Computed values

Crystal	Space group	Theory	Remark	Mixing energy relative to Ti and Co in the Fm-3m structure [meV atom⁻¹]
TiCo	P4/mmm	PET-OMat-S (machine-learned potential)	doubtful: the cell and its end members may not have kept one structure	-428.2